Calculated properties

Task: estimate the r²SCAN+rVV10 result for the reaction Si-N + HBr → Si-Br + H-N of one molecule with one Si-N bond in amorphous Si4O5N2 (at one 1.73 Å bond picked as typical, with the attacked Si bonded to 2 O and 2 N, and the leaving N to 3 Si at angles of 123° and 125° to the bond, with the molecule beside it, before it reacts) (remark: a learned potential made the glass).
Answer: Si···N separation of the attacked centre and the leaving atom 1.76 angstrom, internuclear distance r between the attacked silicon and the bromine of the attacking molecule 2.99 angstrom, interatomic distance between the reacting molecule's Br and the migrating H 1.43 angstrom and r(leaving N···transferred H) 2.65 angstrom